We ran hybrid DFT (HSE06) on a N_i-Si_Hf pair in monoclinic hafnium oxide [P21/c, monoclinic] and found that its total spin moment for q = +5 is 0 Bohr magnetons, its total spin moment for q = +3 is 0 Bohr magnetons, its total spin moment for q = +2 is 1 Bohr magnetons, its total spin moment for q = +1 is 0 Bohr magnetons and its total spin moment for q = -1 is 0 Bohr magnetons.